According to HSEsol, Ti2FePt in P4/mmm, no. 123 has a density of states N(E) averaged over approximately EF ± 0.4 eV of 0.543 states/eV per atom.
At the SCAN+rVV10 level, FeIr3 in Pm-3m, no. 221 shows a density of states N(E) averaged over approximately EF ± 0.4 eV of 0.881 states/eV per atom, a spin polarisation near the Fermi level of 31.02 % and a max. atomic spin moment ms of 3.133 Bohr magnetons.
At the r2SCAN level, a neutral Ag-on-As antisite defect (Ag_As) in Ag3AsSe4 in P-43m, no. 215 (32-atom supercell) shows a density of states N(E) averaged over approximately EF ± 0.4 eV of 0.509 states/eV per atom.
At the HSE06 level, Cu incorporated on the Pd sublattice (Cu_Pd) in CaPd2NiGa4 in R-3m, no. 166 (1/8 substitution) shows a density of states N(E) averaged over approximately EF ± 0.4 eV of 0.305 states/eV per atom.
At the HSE06 level, Ti substituting for Cr in CrGaAl2 in I4/mmm (1 in 8) shows a density of states N(E) averaged over approximately EF ± 0.4 eV of 0.260 states/eV per atom, a spin polarisation near the Fermi level of -14.37 % and a max. atomic spin moment ms of 3.472 Bohr magnetons.
According to WC, Ge incorporated on the C sublattice (Ge_C) (site 1 of 2) in ZrTa4C3 in P63/mmc, no. 194 (doped with 5.56% germanium) has a density of states N(E) averaged over approximately EF ± 0.4 eV of 0.527 states/eV per atom.
At the HSE06 level, a neutral Al-site vacancy (V_Al) (site 5 of 5) in Ag3Al5 in P1, no. 1 (32-atom supercell) shows a density of states N(E) averaged over approximately EF ± 0.4 eV of 0.289 states/eV per atom.
According to PBEsol, Se incorporated on the O sublattice (Se_O) (site 1 of 8) in HfNb2TiO8 in Pm, no. 6 (1/16 substitution) (remark: doubtful: the average over energy may be far from the value at the Fermi level itself, and can even change the other way) has a density of states N(E) averaged over approximately EF ± 0.4 eV of 0.352 states/eV per atom.
According to vdW-DF-cx, Ti2WCr3 in P4/mmm has a density of states N(E) averaged over approximately EF ± 0.4 eV of 1.271 states/eV per atom, a spin polarisation near the Fermi level of -18.33 % and a max. atomic spin moment ms of 1.501 Bohr magnetons.
According to mBEEF, LaRhAl5 in P4/mmm, no. 123 has a density of states N(E) averaged over approximately EF ± 0.4 eV of 0.287 states/eV per atom.
At the PBEsol level, Hf3AlC in Cmcm, no. 63 shows a density of states N(E) averaged over approximately EF ± 0.4 eV of 0.572 states/eV per atom.
At the AM05 level, Mg3RuZn8 in P3m1, no. 156 shows a density of states N(E) averaged over approximately EF ± 0.4 eV of 0.253 states/eV per atom.
According to optB88-vdW, Ca incorporated on the La sublattice (Ca_La) in LaCu2Zn4 in I4/mmm, no. 139 (1/4 substitution) has a density of states N(E) averaged over approximately EF ± 0.4 eV of 0.303 states/eV per atom.
According to r2SCAN+D3(BJ), SrZn3Ga in I4mm, no. 107 has a density of states N(E) averaged over approximately EF ± 0.4 eV of 0.408 states/eV per atom.
At the HSE06 level, a neutral Zn-site vacancy (V_Zn) in Y4ZnSe3 in I4/mmm, no. 139 (32-atom supercell) shows a density of states N(E) averaged over approximately EF ± 0.4 eV of 0.358 states/eV per atom.
At the r2SCAN+D3(BJ)+SOC level, Hf substituting for Zr in Zr2Ir3PtSi4 in C222 (1 in 6) shows a density of states N(E) averaged over approximately EF ± 0.4 eV of 0.365 states/eV per atom.
At the WC level, Mg substituting for In in InSnSb2 in R-3m (1 in 7) shows a density of states N(E) averaged over approximately EF ± 0.4 eV of 0.534 states/eV per atom.
At the HSEsol level, Fe substituting for Cu (site 2 of 2) in CaMg6Cu6 in C2/m (1 in 12) shows a density of states N(E) averaged over approximately EF ± 0.4 eV of 0.332 states/eV per atom, a spin polarisation near the Fermi level of 0.16 %, a total magnetization of the cell of 2.725 Bohr magnetons and a max. atomic spin moment ms of 3.113 Bohr magnetons.
At the BEEF-vdW level, Zr5Sb3P in P63/mcm shows a density of states N(E) averaged over approximately EF ± 0.4 eV of 0.580 states/eV per atom.
According to PBEsol, Ti6CN3 in P21/m, no. 11 has a density of states N(E) averaged over approximately EF ± 0.4 eV of 0.472 states/eV per atom, a GH of 121.9 GPa, a Hill Young's modulus EH of 309.0 GPa, a Poisson's ratio (Voigt–Reuss–Hill average) of 0.267, a longitudinal sound speed in the polycrystalline material of 8.586 km/s and a transverse acoustic velocity vT in polycrystalline form of 4.838 km/s.
At the mBEEF level, Ba7Al4Ge9 in Fmm2, no. 42 shows a density of states N(E) averaged over approximately EF ± 0.4 eV of 0.295 states/eV per atom.
At the optB88-vdW level, Ta incorporated on the Ti sublattice (Ta_Ti) (site 3 of 3) in Ti3PtSi4 in Pm, no. 6 (1/12 substitution) shows a density of states N(E) averaged over approximately EF ± 0.4 eV of 0.603 states/eV per atom.
At the HSE06 level, a neutral Ta-on-Ir antisite in TaIrSi in Pnma (24-atom cell) shows a density of states N(E) averaged over approximately EF ± 0.4 eV of 0.270 states/eV per atom.
According to optB88-vdW, a neutral B interstitial (B_i) in Au2Ag3 in C2/m, no. 12 (30-atom supercell) has a density of states N(E) averaged over approximately EF ± 0.4 eV of 0.280 states/eV per atom.
According to r2SCAN, ScPd14Au in P4/mmm has a density of states N(E) averaged over approximately EF ± 0.4 eV of 1.288 states/eV per atom.
According to mBEEF, In3AlN2As2 in Cm, no. 8 has a density of states N(E) averaged over approximately EF ± 0.4 eV of 0.116 states/eV per atom.
According to TM, Cr incorporated on the Ti sublattice (Cr_Ti) in AlB2-type TiB2 (doped with 25% chromium) has a density of states N(E) averaged over approximately EF ± 0.4 eV of 0.262 states/eV per atom, a spin polarisation near the Fermi level of 15.78 %, a total magnetization of the cell of 1.415 Bohr magnetons and a max. atomic spin moment ms of 1.465 Bohr magnetons.
According to r2SCAN, HfZrBi in I4mm, no. 107 has a density of states N(E) averaged over approximately EF ± 0.4 eV of 0.691 states/eV per atom.
At the optB88-vdW level, a neutral La-site vacancy (V_La) in LaIrIn4 in Pmma, no. 51 (24-atom supercell) (remark: doubtful: the average over energy may be far from the value at the Fermi level itself, and can even change the other way) shows a density of states N(E) averaged over approximately EF ± 0.4 eV of 0.321 states/eV per atom.
At the LDA level, a neutral Fe-on-B antisite (site 1 of 2) in Fe2B2O5 in P-1 (36-atom cell) shows a density of states N(E) averaged over approximately EF ± 0.4 eV of 0.404 states/eV per atom, a spin polarisation near the Fermi level of -78.31 %, a total magnetization of the cell of 37 Bohr magnetons and a max. atomic spin moment ms of 3.757 Bohr magnetons.
According to BEEF-vdW, B incorporated on the C sublattice (B_C) (next to 3 Hf, 1 Nb and 2 Ta) in Hf3Ta4NbC8 in P2/m, no. 10 (1/16 substitution) has a density of states N(E) averaged over approximately EF ± 0.4 eV of 0.270 states/eV per atom.
According to optB86b-vdW, Sn6Ge5Si in P3m1 has a density of states N(E) averaged over approximately EF ± 0.4 eV of 0.196 states/eV per atom.